Calculated properties

[LAK on r2SCAN geometries] a-InGaZnO₄ cooled at a rate of 270 × 10¹² K/s, O atom (bonded to 1 Ga and 3 Zn; 2.86 Å from the defect) at an O vacancy holding two H (charge 0; as two H on metals; the missing O was bonded to 3 Zn; nearest metals Zn at 1.6 Å, Zn at 2.1 Å, Zn at 2.3 Å, Zn at 3.1 Å and In at 3.7 Å) (remark: such values missed their lab check; a learned potential made the glass): ¹⁷O NMR quadrupolar coupling parameter C_Q = -3.02 MHz
[optB88-vdW//rev-vdW-DF2] the reaction TiH(NH2)F* → TiHF* + NH2* on N/Ti-terminated TiN(100) (remark: this method puts whole depositions too far uphill): reaction energy for separately adsorbed reactants and products = 1.39 eV
[ωB97X-D3(BJ)] gaseous SiF3CH3: μ = 2.43 D
[rev-vdW-DF2] reaction Co(Cp)* → Co(cyclo[CCHCHCHCH])* + H* on Si-terminated CoSi2(111) precovered with 2.0 Co(Cp) per nm², lateral cell area: 1.49 nm² (remark: this method puts whole depositions too far uphill): reaction energy for separately adsorbed reactants and products = 0.40 eV
[a collision-limit estimate on r2SCAN-D4//PBE0-D3(BJ)] gas-phase reaction Ga(SiCl3)Cl2 → GaCl2 + SiCl3 (remark: not checked against measurements): upper-bound log10 k(p→∞) at 200 °C, with k in s⁻¹ = -9.3, upper-bound log10 k(p→∞) at 300 °C, with k in s⁻¹ = -4.4, upper-bound log10 k(p→∞) at 400 °C, with k in s⁻¹ = -0.9
[DFT (r2SCAN)] O vacancy with 2 Al substituting for 2 neighboring Hf near the a-HfO₂/a-In₃GaZn₂O₈ interface, 0.1 angstroms inside the HfO₂ (amorphous) from interface 1 (remark: one site in one model; shallow levels aren't counted; a nearby site is lower; a lower state of another sort isn't counted; includes a wider rearrangement of the stack): thermodynamically stable charge state with EF at the valence band maximum of amorphous In₃GaZn₂O₈ = 2 e, defect charge state with the Fermi level at the conduction band edge of amorphous In₃GaZn₂O₈ = 0.00 e
[LAK] gamma2′-AuCd (remark: not checked against measurements): (ρ₀λ)_a, constant mean free path = 8.87 ×10⁻¹⁶ Ω m², (ρ₀λ)_b, constant mean free path = 9.47 ×10⁻¹⁶ Ω m², ρ₀λ product along c (constant mean free path approximation) = 9.58 ×10⁻¹⁶ Ω m², ρλ averaged over directions at constant λ = 9.30 ×10⁻¹⁶ Ω m²
[r2SCAN+rVV10//rev-vdW-DF2] AlH3(N(CH3)3) adsorbed on Mo(110) precovered with 10.7 F per nm², lateral cell area: 1.12 nm² (remark: the same calculation in rev-vdW-DF2 missed its lab check on clean surfaces; the layer rearranges into a higher form than its reference, and a lower one may exist; an adsorbed state may be short-lived; it may split as it lands; the layer has a lower arrangement that the search missed): adsorption energy E_ads (negative = bound) = -3.54 eV, change in adsorption energy relative to the clean surface (positive = weaker binding) = 0.41 eV
[transition-state theory on ωB97M-V//r2SCAN+rVV10] otherwise H-saturated 4H-SiC(112̄0), reaction BH2* → BH* + H* (decomposition of an adsorbed fragment; the group's H moves to a surface C atom that is bonded to its site) at two bonded surface atoms (Si-BH2 and bare C), lateral cell area of 1.07 nm² (remark: r2SCAN+rVV10 missed its lab check on barriers; other bonds change too; the surface rearranged as it relaxed): log₁₀ of the first-order rate constant for crossing the barrier from the start of the path, in s⁻¹, at 1100 °C = 5.8, log₁₀ of the first-order rate constant for crossing the barrier from the start of the path, in s⁻¹, at 1350 °C = 6.9, log₁₀ of the first-order rate constant for crossing the barrier from the start of the path, in s⁻¹, at 1600 °C = 7.8
[DFT (r2SCAN)] Σ3 (112)[11̄0] symmetric tilt CSL boundary in CsCl-type RuAl with Ru substituted by Cu, one solute per 0.87 nm² of boundary area (remark: not checked against measurements; the host has moments that may be an artifact): minimum segregation energy over all sites, relative to a substitutional site in bulk RuAl (negative if bound) = -0.11 eV
[r2SCAN+rVV10] polar Pca2₁ phase of Hf₀.₅Zr₀.₅O₂ with 12.5 cat.% Y and compensating vacancies on 3.12% of O sites, (001)-oriented film, ε = 0% (biaxial), one Hf₁₄Zr₁₄Y₄O₆₂ special quasirandom structure, monodomain, x1 along the long cell axis, x3 along P referenced to fluorite (remark: not checked against measurements): elastic stiffness constant C44 = 76 GPa, elastic stiffness constant C55 = 64 GPa, elastic stiffness constant C66 = 101 GPa
[rev-vdW-DF2//r2SCAN+rVV10] amorphous Al₂O₃ with 7.2 OH per 100 Å² of surface, tricarbonyl(cycloheptatriene)molybdenum adsorbed on a full inhibitor layer of ethanol (bound by EtOH + OH* → C2H5O* + H2O; 5.4 per nm²), less one molecule per cell,, slab cell with a surface area of 1.11 nm² (remark: not checked against measurements; one patch of a glass that a learned potential made; the slab has a lower form): molecular E_ads, negative for exothermic adsorption = -0.84 eV